Calculated properties

We ran r²SCAN+rVV10 on the (110) surface of Sr2Sb2O7 (space group Imma) and found that its surface formation energy is 1.39 J m-2.
When a (10-10) slab of YRbTe2 (space group P63/mmc, hexagonal) is calculated with r²SCAN+rVV10, the surface formation energy is 0.48 J m-2.
We ran r²SCAN on a (010) slab of CdHg11Cs12Sb12Se36 (space group Cm, monoclinic) and found that its surface formation energy is 0.19 J m-2.
When the (2-1-14) surface of V6C5 (space group P3112) is calculated with r²SCAN, the surface formation energy is 2.03 J m-2.
When a (10-11) slab of NiV3Zr2 (space group P63/mmc, hexagonal) is calculated with r²SCAN, the surface formation energy is 2.30 J m-2.
We ran r²SCAN on a (21-30) slab of RuV3Zr2 (space group P63/mmc, hexagonal) and found that its surface formation energy is 2.42 J m-2.
When a (001) slab of Nb2ZrC2 (space group Immm, orthorhombic) is calculated with r²SCAN, the surface formation energy is 2.72 J m-2.
When the (110) surface of Cu2C3S3 (space group P-1) is calculated with r²SCAN, the surface formation energy is 0.23 J m-2.
We ran r²SCAN on a (221) slab of GaCo4Fe7 (space group C2/m, monoclinic) and found that its surface formation energy is 2.48 J m-2.
We ran r²SCAN on the (20-1) surface of In2Ti2O7 (space group C2/m) and found that its surface formation energy is 1.11 J m-2.
We ran r²SCAN on a (210) slab of Al7Cu16Zr6 (space group Fm-3m, cubic) and found that its surface formation energy is 2.10 J m-2.
We ran r²SCAN on a (22-1) slab of Zr8O3N2 (space group C2/m, monoclinic) and found that its surface formation energy is 1.82 J m-2.
We ran r²SCAN on the (110) surface of Nb3W (space group Fm-3m) and found that its surface formation energy is 2.50 J m-2.
When a (312) slab of ordered ZnTe0.2Se0.8 (space group I-4, tetragonal) is calculated with LDA, the surface formation energy is 0.49 J m-2.
We ran r²SCAN on a (100) slab of Al8Mg9Ca3Si12O48 (space group C2, monoclinic) (remark: perhaps lowered by a distortion) and found that its surface formation energy is 1.96 J m-2.
We ran r²SCAN on a (001) slab of Ga4Pt2Na (space group Pnma, orthorhombic) and found that its surface formation energy is 0.81 J m-2.